First-principles data

Si(P) in Cu2P7 (C2/m) was studied in a hydrogen-like model (on r²SCAN's band mass) (remark: a hydrogen-like estimate), where its deepest defect level measured from the nearest band edge equals 0.04 eV and its dopant acceptor ionization energy EA − EV equals 0.04 eV.
VS2I2 (P-1) was studied in r2SCAN, where its elastic shear modulus equals 8 GPa and its Young's modulus E equals 20 GPa.